With HSE06 with spin–orbit coupling, we obtain for Al0.0625Ga0.9375N/AlN on AlN(0001) (remark: this method failed a lab check: barrier for holes) a valence band step from the second layer to the first layer of 0.838 eV.